Computed values

formula  case  functional  remark  result
the aqueous cleavage of the Ta-O bond of TaO(OH)2-OTaO(OH)2 (a cluster model of Ta2O5) by HF  6 further explicit waters, etchant at 1 mol/L, a path on which the metal first binds the new group  LC-ωPBE-D3(BJ)/SMD//B3LYP-D4  this method missed its lab check; includes the metal's uptake of water; the metal may hold too few waters; forms with a further bridge, which can be much lower, were left out  Gibbs free energy of association of the separated reactants into the reactant complex at 25 °C -108.4 kJ/mol; relative Gibbs free energy of TS1 (Ta-F bond forming and 2 H transfers, 25 °C, separated reactants set to zero) -74.9 kJ/mol; Gibbs free energy of the first intermediate (bond intact, new non-water ligand on the metal) relative to the separated reactants at 25 °C -142.5 kJ/mol; G(TS2) − G(separated reactants) for H transfer at 25 °C -100.2 kJ/mol; Gibbs free energy of the second intermediate (bond intact, new non-water ligand on the metal) relative to the separated reactants at 25 °C -119.8 kJ/mol; Gibbs energy ΔG of the Ta–O bond-breaking transition state TS3 at 25 °C referenced to infinitely separated reactants -79.2 kJ/mol
aqueous reaction Si(OH)F₂-OH + HF₂⁻ (Si–O bond scission)  3 added explicit waters, c(etchant) = 1 mol/L, along the associative path  ωB97M-V/SMD//B3LYP-D4  this method missed its lab check  Gibbs free energy of association of the separated reactants into the reactant complex at 25 °C 0.8 kJ/mol; G_rel of the 1st intermediate (adduct, T = 25 °C, referenced to separated reactants) -6.7 kJ/mol; ΔG(separated reactants → TS2) at 25 °C with 2 H transfers in TS2 20.2 kJ/mol; G_rel of intermediate 2 (adduct, 25 °C, reference: reactants at infinite separation) 10.4 kJ/mol; ΔG(separated reactants → adduct IM3) at 25 °C 10.6 kJ/mol
NH₄⁺-assisted Si–N cleavage by aqueous HF₂⁻ in the Si(CH₃)(OH)₂-NHSiH₃ model of SiCN  explicit solvation by 3 extra waters, 1 molar etchant in preassociated form, associative channel  ωB97M-V/C-PCM//B3LYP-D4  this method missed its lab check  Gibbs free energy of association of the separated reactants into the reactant complex at 25 °C 39.5 kJ/mol; first transition-state free energy referenced to the reactants at infinite separation (silicon–fluorine bond formation, 25 °C) 67.3 kJ/mol; G_rel of the 1st intermediate (adduct, T = 25 °C, referenced to separated reactants) 50.6 kJ/mol; G(TS2) − G(separated reactants) for H transfer at 25 °C 70.2 kJ/mol; G_rel of intermediate 2 (adduct, 25 °C, reference: reactants at infinite separation) 15.0 kJ/mol; ΔG of the product complex vs. separated reactants (25 °C) -27.2 kJ/mol
Si–N bond cleavage by F⁻ in the silicon nitride cluster model Si(OH)₃-NHSiH₃ in aqueous solution  2 added explicit waters, c(etchant) = 1 mol/L, along the associative path  DLPNO-CCSD(T)/CBS//B3LYP-D4 plus ωB97M-V/SMD solvation  this method missed its lab check  Gibbs free energy of association of the separated reactants into the reactant complex at 25 °C 1.7 kJ/mol; first transition-state free energy referenced to the reactants at infinite separation (silicon–fluorine bond formation, 25 °C) 15.3 kJ/mol; G_rel of the 1st intermediate (adduct, T = 25 °C, referenced to separated reactants) 9.8 kJ/mol; G(TS2) − G(separated reactants) for H transfer at 25 °C 51.5 kJ/mol; G_rel of intermediate 2 (adduct, 25 °C, reference: reactants at infinite separation) 50.6 kJ/mol; ΔG(separated reactants → adduct IM3) at 25 °C 35.9 kJ/mol
aqueous Si-O scission with F⁻ as the etching species (Si(OSiH₃)F₂-OSiH₃ cluster for SiO₂)  1 extra explicit H2O, 1 M etchant, associative mechanism  DLPNO-CCSD(T)/CBS//B3LYP-D4 plus ωB97M-V/SMD solvation  this method missed its lab check; with so few waters the separated reactants lie too high, so the etchant seems too reactive  Gibbs free energy of association of the separated reactants into the reactant complex at 25 °C 30.6 kJ/mol; first transition-state free energy referenced to the reactants at infinite separation (silicon–fluorine bond formation, 25 °C) 36.6 kJ/mol; G_rel of the 1st intermediate (adduct, T = 25 °C, referenced to separated reactants) -50.5 kJ/mol; G_rel of intermediate 2 (adduct, 25 °C, reference: reactants at infinite separation) -16.8 kJ/mol; ΔG(isolated reactants → TS3) at 25 °C with Si-O bond breaking and H transfer in TS3 44.5 kJ/mol; ΔG of the product complex vs. separated reactants (25 °C) -40.6 kJ/mol
aqueous cleavage of the Si-H bond of SiH(NH2)2-H (a cluster model of hydrogen-rich nitride or polysilazane) by water  associative pathway in pure water, 3 extra explicit H2O  r2SCAN-D4/SMD//B3LYP-D4  this method missed its lab check  Gibbs free energy of association of the separated reactants into the reactant complex at 25 °C 9.6 kJ/mol; Gibbs free energy of the first transition state (Si-O bond formation and H transfer) relative to the separated reactants at 25 °C 56.9 kJ/mol; G_rel of the 1st intermediate (adduct, T = 25 °C, referenced to separated reactants) 34.2 kJ/mol; G_rel of intermediate 2 (adduct, 25 °C, reference: reactants at infinite separation) -17.8 kJ/mol; ΔG(TS3, 2 H transfers) vs. separated reactants at 25 °C 2.7 kJ/mol; ΔG(separated reactants → adduct IM3) at 25 °C -42.0 kJ/mol
the aqueous oxidation of the Si-H bond of Si(SiH3)F2-H (a cluster model of silicon) by H2O2 with NH3  3 further explicit waters, etchant at 1 mol/L, its parts already together, multistep oxidation  LC-ωPBE-D3(BJ)/SMD//B3LYP-D4  this method missed its lab check  Gibbs free energy of association of the separated reactants into the reactant complex at 25 °C 27.1 kJ/mol; Gibbs free energy of the first transition state (Si-O bond formation and H transfer) relative to the separated reactants at 25 °C 29.2 kJ/mol; ΔG of the adduct intermediate with respect to the separate reactants at 25 °C -10.4 kJ/mol; Gibbs free energy of TS2 (H–O formation, Si–H and O–O cleavage, H transfer) relative to the separated reactants at 25 °C 76.1 kJ/mol; ΔG of the product complex vs. separated reactants (25 °C) -474.4 kJ/mol
cleavage of the Si–C bond in Si(OSiH₃)(OH)₂-CH₃, a molecular model of low-k organosilicate glass, by the NH₂O⁻ ion in water  3 added explicit waters, c(etchant) = 1 mol/L, along the associative path  ωB97M-V/SMD//B3LYP-D4  this method missed its lab check  Gibbs free energy of association of the separated reactants into the reactant complex at 25 °C -22.3 kJ/mol; first transition-state free energy referenced to the reactants at infinite separation (silicon–oxygen bond formation, 25 °C) 23.9 kJ/mol; ΔG of the adduct intermediate with respect to the separate reactants at 25 °C 9.4 kJ/mol; ΔG‡(TS2) with respect to the separated reactants for Si–C scission with H transfer at 25 °C 124.6 kJ/mol; ΔG of the product complex vs. separated reactants (25 °C) -98.9 kJ/mol